First-principles data

| Formula | Space group | Functional | Result |
|---|---|---|---|
| Tb$_{6}$Br$_{7}$ | C2/m | r²SCAN+rVV10 | NN Tb–Br separation 2.81 Å |
| W$_{2}$Rb$_{3}$Cl$_{9}$ | P6$_{3}$/mmc | r²SCAN+U+rVV10 | NN W–Cl separation 2.40 Å; NN Rb–Cl separation 3.43 Å |
| CuSH | P2$_{1}$ | r²SCAN+rVV10 | NN H–S separation 1.36 Å; NN Cu–S separation 2.19 Å |
| InY$_{3}$ | Immm | DFT (r2SCAN) | NN Y–In separation 3.20 Å |
| GaCu$_{3}$Pt$_{4}$ | P4/mmm | DFT (r2SCAN) | NN Pt–Cu separation 2.60 Å; NN Pt–Ga separation 2.60 Å |
| Ir$_{4}$ZrCaSi$_{4}$ | P4/mmm | DFT (r2SCAN) | shortest Si–Si bond length 2.32 Å; NN Ir–Si separation 2.37 Å; NN Zr–Si separation 3.07 Å; NN Ca–Si separation 3.10 Å |
| Sn$_{2}$Rh$_{8}$Ti | Immm | DFT (r2SCAN) | NN Ti–Rh separation 2.62 Å; shortest Rh–Rh bond length 2.63 Å; NN Rh–Sn separation 2.71 Å |
| Y2Ru5AlSi2 | P4/mbm | DFT (r2SCAN) | NN Ru–Si separation 2.37 Å; NN Ru–Al separation 2.69 Å; NN Y–Si separation 2.80 Å |